Computed values

r²SCAN+U+rVV10 gives monoclinic Rb3Mn2Cl8 in C2/m a partial DOS of Mn 3d states at EF per eV and Mn atom of 0.60 and a partial DOS of Cl 3p states at EF per eV and Cl atom of 0.34.
r2SCAN predicts that tetragonal YCo4Sb2 in P42/mnm has a partial DOS of Y 4d states at EF per eV and Y atom of 0.24, a partial DOS of Co 3d states at EF per eV and Co atom of 0.63, a partial DOS of Sb 5s states at EF per eV and Sb atom of 0.011 and a partial DOS of Sb 5p states at EF per eV and Sb atom of 0.15.
r2SCAN predicts that cubic Mn2GaSe4 in Fd-3m has a partial DOS of Mn 3d states at EF per eV and Mn atom of 0.25, a partial DOS of Ga 4s states at EF per eV and Ga atom of 0.025, a partial DOS of Ga 4p states at EF per eV and Ga atom of 0.018 and a partial DOS of Se 4p states at EF per eV and Se atom of 0.36.
r2SCAN gives orthorhombic Sc3ZrTi in Amm2 a partial DOS of Sc 3d states at EF per eV and Sc atom of 0.71, a partial DOS of Zr 4d states at EF per eV and Zr atom of 0.73 and a partial DOS of Ti 3d states at EF per eV and Ti atom of 0.75.
r2SCAN gives orthorhombic SrNiZrS3 in Cmcm a partial DOS of Sr 4d states at EF per eV and Sr atom of 0.037, a partial DOS of Ni 3d states at EF per eV and Ni atom of 0.27, a partial DOS of Zr 4d states at EF per eV and Zr atom of 0.24 and a partial DOS of S 3p states at EF per eV and S atom of 0.045.
r²SCAN+rVV10 predicts that monoclinic Y4SbAs2Te in P2/m has a partial DOS of Te 5p states at EF per eV and Te atom of 0.061.
r2SCAN gives orthorhombic La3Ni4 in Cmcm a partial DOS of La 5d states at EF per eV and La atom of 0.63, a partial DOS of La 4f states at EF per eV and La atom of 0.064 and a partial DOS of Ni 3d states at EF per eV and Ni atom of 0.50.
r2SCAN predicts that Sc2Ru5AlB2 in P4/mbm has a partial DOS of Sc 3d states at EF per eV and Sc atom of 0.45, a partial DOS of Ru 4d states at EF per eV and Ru atom of 1.14, a partial DOS of Al 3p states at EF per eV and Al atom of 0.26 and a partial DOS of B 2p states at EF per eV and B atom of 0.19.
r²SCAN+rVV10 predicts that La5InTe4 in I4/m has a partial DOS of La 5d states at EF per eV and La atom of 0.60, a partial DOS of La 4f states at EF per eV and La atom of 0.12, a partial DOS of In 5s states at EF per eV and In atom of 0.005, a partial DOS of In 5p states at EF per eV and In atom of 0.39, a partial DOS of Te 5s states at EF per eV and Te atom of 0.003 and a partial DOS of Te 5p states at EF per eV and Te atom of 0.059.
r2SCAN gives Cr23C6-type Co23B6 a partial DOS of Co 3d states at EF per eV and Co atom of 0.85 and a partial DOS of B 2p states at EF per eV and B atom of 0.21.
r2SCAN gives orthorhombic La3Ag2Ga9 in Immm a partial DOS of La 5d states at EF per eV and La atom of 0.60, a partial DOS of La 4f states at EF per eV and La atom of 0.097, a partial DOS of Ag 4d states at EF per eV and Ag atom of 0.067, a partial DOS of Ga 4s states at EF per eV and Ga atom of 0.058 and a partial DOS of Ga 4p states at EF per eV and Ga atom of 0.20.
r2SCAN gives SrMgCu2 in Pmmn a partial DOS of Sr 4d states at EF per eV and Sr atom of 0.62 and a partial DOS of Cu 3d states at EF per eV and Cu atom of 0.062.
r²SCAN+rVV10 predicts that monoclinic Co2RuTa4Se12 in C2/m has a partial DOS of Co 3d states at EF per eV and Co atom of 0.16, a partial DOS of Ru 4d states at EF per eV and Ru atom of 1.67, a partial DOS of Ta 5d states at EF per eV and Ta atom of 0.26 and a partial DOS of Se 4p states at EF per eV and Se atom of 0.084.
r2SCAN gives Sr2Ir2Ga3 in C2/m a partial DOS of Sr 4d states at EF per eV and Sr atom of 0.32, a partial DOS of Ir 5d states at EF per eV and Ir atom of 0.39, a partial DOS of Ga 4s states at EF per eV and Ga atom of 0.037 and a partial DOS of Ga 4p states at EF per eV and Ga atom of 0.38.
r2SCAN predicts that tetragonal CaPd6Bi in P4/mmm has a partial DOS of Ca 3d states at EF per eV and Ca atom of 0.089, a partial DOS of Pd 4d states at EF per eV and Pd atom of 0.15, a partial DOS of Bi 6s states at EF per eV and Bi atom of 0.018 and a partial DOS of Bi 6p states at EF per eV and Bi atom of 0.30.
r2SCAN gives hexagonal Sc4AuC2Bi in P-6m2 a partial DOS of Sc 3d states at EF per eV and Sc atom of 0.52, a partial DOS of Au 5d states at EF per eV and Au atom of 0.053, a partial DOS of C 2p states at EF per eV and C atom of 0.057, a partial DOS of Bi 6s states at EF per eV and Bi atom of 0.014 and a partial DOS of Bi 6p states at EF per eV and Bi atom of 0.31.